{"compound": "orthorhombic ordered AuGa1.75Al0.25", "space_group": "Amm2, no. 38", "system": "v_Au (q = 0) (next to 2 Al and 6 Ga), 24-atom supercell, referenced to the pure elements", "method": "DFT-PBEsol", "energy of formation [eV]": 1.80}